Within r2SCAN (VASP, four layers), oxygen on a monolayer of Tc on W on Tc(0001) at +2% strain is found to have an O adsorption energy at 1/4 ML coverage of -4.16 eV, a differential Ead of O (θ from 1/4 to 1/2 ML) of -4.00 eV, a differential adsorption energy of oxygen on going from 1/2 to 1 monolayer of -2.96 eV, a work function shift at 1/4 ML coverage of 0.18 eV and a frequency of the oxygen vibration normal to the surface at 1/4 ML coverage of 514 1/cm.

Within r2SCAN meta-GGA, a Σ3(111) grain boundary in Cu with O in hole 3, in a 3-fold cell is found to have a per-defect segregation energy of -0.228 eV, a grain boundary formation energy of -0.19 J/m2, an excess volume Vex of 0.589 Å and a specific resistance of 1.906 fΩ m².

Within the mean of r2SCAN and BEEF-vdW, O2 on the Rh(111) surface strained by -2% with 1/2 monolayer of preadsorbed oxygen is found to have an activation barrier for dissociation of O2 of 0.71 eV, a dissociative chemisorption energy ΔE_diss of O2 of -0.959 eV and a surface work function φ prior to O2 adsorption of 6.48 eV.

the insertion of Al(SiH3) into H3Si-Cl was studied in CCSD(T) at the basis limit, where its complex binding energy equals 15.49 kJ mol⁻¹, its insertion barrier relative to separated reactants equals 23.68 kJ mol⁻¹ and its ΔrE equals -196.93 kJ mol⁻¹.

the σ-bond insertion of AlCl into H3Ge–Cl was studied in ωB97M-V (PySCF, def2-TZVPD, basis: jun-cc-pV(T+d)Z), where its complex binding energy equals 18.40 kJ mol⁻¹ and its ΔrE equals -165.42 kJ mol⁻¹.

Within PET-MAD (a learned potential), the Ru (10-13) GB with interstitial C (site 1, 3× supercell) is found to have a per-defect segregation energy of -1.21 eV and an excess volume Vex of 0.169 Å.

Within r2SCAN (VASP, relaxed), substitutional Ga on Ge site 4, coordinated by 2 Ti, 1 Ge and 2 Si, in atomic layer 1 of the Si0.5Ge0.5/amorphous Ti0.33(Si,Ge)0.67 interface (sample 4) is found to have a ΔE_seg (bulk reference) of -0.287 eV, an electron barrier height shift of 0.111 eV and a volume expansion caused by the dopant of -0.144 Å3.

Li migration in the +1 charge state along O-Si⁴⁺-O at the Si(001)/SiO2 interface under +1.0% strain (model B, around site 30, Si-O-Si angles 153° and 157°) was studied in PET-MAD (a learned potential), where its net energy change on hopping equals -0.246 eV and its Em equals 0.349 eV.

Within PET-MAD (a learned potential, unrelaxed), the In-doped a-Ti0.50(Si,Ge)0.50/Si0.5Ge0.5 contact (sample 21, dopant on Ge site 1 of the film, next to 3 Ti, 1 Ge and 3 Si) is found to have a ΔE_seg (bulk reference) of -0.464 eV.

the Σ13(134) Ir GB (form II) with V_Ir at the tight site was studied in PET-MAD (a learned potential), where its per-defect segregation energy equals -1.91 eV, its grain boundary formation energy equals 1.70 J/m2 and its excess volume Vex equals 0.333 Å.

the AlBr insertion step at the H3Si–SnH3 bond was studied in CCSD(T) (PySCF, jul-cc-pV(D+d)Z), where its insertion barrier relative to separated reactants equals 105.76 kJ mol⁻¹ and its singlet–triplet gap of the inserting species equals 275.50 kJ mol⁻¹.

a Σ3(111) Mo GB with C inserted in cavity 1 was studied in LDA (CP2K, unrelaxed, basis: double-ζ polarised), where its specific resistance equals 1.089 fΩ m².

Within r2SCAN (VASP, relaxed), sample 3 of the interface between amorphous Ti0.33(Si,Ge)0.67 and the underlying Si0.5Ge0.5 with P-for-Ge substitution in the film (site 5, adjacent to 3 Ti and 2 Si) is found to have a ΔE_seg (bulk reference) of -1.32 eV, an electron barrier height shift of 0.00927 eV and a volume expansion caused by the dopant of -2.53 Å3.

the AlBr insertion step at the H3Si–GeH3 bond was studied in CCSD(T) at the basis limit, where its insertion barrier relative to separated reactants equals 108.98 kJ mol⁻¹, its ΔrE equals -76.79 kJ mol⁻¹ and its singlet–triplet gap of the inserting species equals 277.34 kJ mol⁻¹.

a Σ27(115) CSL boundary in copper with an interstitial C atom in void 1 was studied in PET-MAD (a learned potential), where its per-defect segregation energy equals -0.201 eV, its grain boundary formation energy equals 0.584 J/m2 and its excess volume Vex equals 0.439 Å.

Within PET-MAD (a learned potential), the Cu Σ13(320) GB with interstitial S at site 1 and substitutional S at the small-volume site is found to have a per-defect segregation energy of -0.642 eV and an excess volume Vex of 1.63 Å.

Within r2SCAN (VASP, relaxed), Sb for Si in plane 4 (site 1, with 2 Ge and 2 Si as neighbours) at a contact of amorphous Ti0.50(Si,Ge)0.50 on Si0.5Ge0.5, wide sample 3 is found to have a ΔE_seg (bulk reference) of -0.788 eV, an electron barrier height shift of -0.274 eV and a volume expansion caused by the dopant of 8.61 Å3.

the reaction of HF with F(H3C)2Si-OCF3 was studied in MP2 (PySCF), where its ΔE‡ equals 1.026 eV and its energy of products relative to reactants equals -0.294 eV.

a Σ13(320) CSL boundary in Cu decorated with C both in interstitial void 1 and in place of the roomy-site Cu atom, and with O in interstitial void 3 was studied in r2SCAN (our DFT code, on a learned potential's structure), where its specific resistance equals 1.712 fΩ m².

Within PET-MAD (a learned potential, unrelaxed), sample 1 of the Sn-doped a-Ti0.62Si0.38/Si contact (dopant on Si site 14 of the film, coordination shell of 6 Ti) is found to have a ΔE_seg (bulk reference) of -0.528 eV.

Within PET-MAD (a learned potential), As hopping along Si⁰-Si²⁺-O at a Si(110)/SiO2 interface, model A (entry 40: Si-Si 2.33 Å, Si-O-Si 145°) at -5.0% strain is found to have a net energy change on hopping of -0.925 eV and an Em of 0.477 eV.

a Σ3(111) grain boundary in Mo with S in hole 1 and S in hole 3 and its roomy atom taken out was studied in PET-MAD (a learned potential), where its per-defect segregation energy equals -2.18 eV, its grain boundary formation energy equals -1.81 J/m2 and its excess volume Vex equals 2.06 Å.

Within PET-MAD (a learned potential), O adsorbed on monolayer Os on Ru/Au(111) is found to have an O adsorption energy at 1/4 ML coverage of -4.21 eV, a differential Ead of O (θ from 1/4 to 1/2 ML) of -3.60 eV, a differential adsorption energy of oxygen on going from 1/2 to 1 monolayer of -2.89 eV and a frequency of the oxygen vibration normal to the surface at 1/4 ML coverage of 456 1/cm.

Within PET-MAD (a learned potential), the C jump along Si(0)–Si(III)–NH (O replaced by NH) at the SiO2/Si(001) interface (structure A, entry 1, Si–Si = 2.39 Å, Si–O–Si = 118°) is found to have a net energy change on hopping of 1.95 eV and an Em of 2.77 eV.

Within PET-MAD (a learned potential), O on Al–V–Al(111) under -4.9% strain is found to have an O adsorption energy at 1/4 ML coverage of -5.07 eV, a differential Ead of O (θ from 1/4 to 1/2 ML) of -5.04 eV, a differential adsorption energy of oxygen on going from 1/2 to 1 monolayer of -5.55 eV and a frequency of the oxygen vibration normal to the surface at 1/4 ML coverage of 434 1/cm.

substitutional Sb on Si site 1 of plane 3, with 4 Si nearest neighbors, in sample 3 of an amorphous Ti0.50Si0.50 contact to Si was studied in r2SCAN (VASP, relaxed), where its ΔE_seg (bulk reference) equals -0.0135 eV, its electron barrier height shift equals -0.00681 eV and its volume expansion caused by the dopant equals 13.9 Å3.

Within the mean of r2SCAN and BEEF-vdW, O-covered Os(0001) prepared by dosing 100 L of O2 at 300 K is found to have a differential E_ads(O) at final coverage of -1.77 eV and an adsorption energy averaged over all adsorbed O atoms of -2.19 eV.

O/Zr(0001) at +2% strain was studied in HSE06 (VASP), where its O adsorption energy at 1/4 ML coverage equals -6.32 eV, its differential Ead of O (θ from 1/4 to 1/2 ML) equals -6.16 eV, its differential adsorption energy of oxygen on going from 1/2 to 1 monolayer equals -5.50 eV and its work function shift at 1/4 ML coverage equals -0.23 eV.

O2 with 1/2 ML coadsorbed O on a single-layer Rh film on Ru(0001) was studied in r2SCAN (our DFT code, free layers: 2, layers: 4), where its activation barrier for dissociation of O2 equals 0.35 eV, its dissociative chemisorption energy ΔE_diss of O2 equals -1.60 eV and its surface work function φ prior to O2 adsorption equals 6.20 eV.

Within HSE06 (VASP), O* on the Ru(0001)-supported Pd monolayer with +1.2% applied strain is found to have an O adsorption energy at 1/4 ML coverage of -0.543 eV, a differential Ead of O (θ from 1/4 to 1/2 ML) of 0.115 eV and a work function shift at 1/4 ML coverage of 1.11 eV.

Within BEEF-vdW (Quantum ESPRESSO), oxygen on a monolayer of Os on Ag on W(110) is found to have an O adsorption energy at 1/4 ML coverage of -3.70 eV, a differential Ead of O (θ from 1/4 to 1/2 ML) of -2.03 eV, a differential adsorption energy of oxygen on going from 1/2 to 1 monolayer of -1.79 eV, a work function shift at 1/4 ML coverage of -0.10 eV and a frequency of the oxygen vibration normal to the surface at 1/4 ML coverage of 466 1/cm.

Within HSE06 (our DFT code, unrelaxed), Sb for Si in plane 3 (site 1, with 4 Si as neighbours) at a contact of amorphous Ni0.50Si0.50 on Si, sample 1 is found to have a ΔE_seg (bulk reference) of -0.543 eV and an electron barrier height shift of -0.731 eV.